DFT results

Calculations on CuGaSe2 (CGSe) (P3m1) with HSEsol yield a density of states within about 0.2 eV of the Fermi level of 0.053 states/eV per atom.

Calculations on LaAl2Si2 (P-3m1) with r²SCAN+D3(BJ) yield a density of states within about 0.2 eV of the Fermi level of 0.358 states/eV per atom.

Calculations on TaW5Mo2 (I4/mmm) with AM05 yield a density of states within about 0.2 eV of the Fermi level of 0.451 states/eV per atom.

With SOGGA, we obtain for ordered Hf2Se0.5S0.5 (P-6m2) a density of states within about 0.2 eV of the Fermi level of 0.454 states/eV per atom.

With r2SCAN, we obtain for Ba2NiCu (Amm2) (keeping the Ba2PtCu lattice) a density of states within about 0.2 eV of the Fermi level of 0.726 states/eV per atom and a mean Fermi velocity of 3.459 10⁵ m/s.

Calculations on Mn3Pb (P63/mmc) with HSE06 yield a density of states within about 0.2 eV of the Fermi level of 0.461 states/eV per atom, a spin polarisation near the Fermi level of -48.47 %, a shear modulus (Hill average) of 30.35 GPa, a Young's modulus (Hill average) of 76.24 GPa, an elastic constant C11 of 85.17 GPa and an elastic constant C12 of 42.85 GPa.

Calculations on La2NiSi (R3m) (on the lattice of La2NiGa) with HSE06 (remark: doubtful: it relaxed to a cell whose proportions differ from the given one's by over 8%) yield a density of states within about 0.2 eV of the Fermi level of 0.614 states/eV per atom and a mean Fermi velocity of 2.105 10⁵ m/s.

With AM05, we obtain for Ti2TaVC2 (Cm) a density of states within about 0.2 eV of the Fermi level of 0.740 states/eV per atom.

Calculations on Pd2CdZn6 (P-62m) with WC yield a density of states within about 0.2 eV of the Fermi level of 0.310 states/eV per atom.

With MS1, we obtain for Pt2Zn2Sn (P-3m1) a density of states within about 0.2 eV of the Fermi level of 0.371 states/eV per atom.

Calculations on Ti3VC2N2 (P4mm) with PBEsol yield a density of states within about 0.2 eV of the Fermi level of 0.383 states/eV per atom, a shear modulus (Hill average) of 207.7 GPa, a Young's modulus (Hill average) of 504.4 GPa, an elastic constant C11 of 576.3 GPa, an elastic constant C12 of 206.0 GPa and an elastic constant C13 of 119.4 GPa.

Calculations on B4P2NSb (P-4m2) with r2SCAN yield a density of states within about 0.2 eV of the Fermi level of 0.042 states/eV per atom.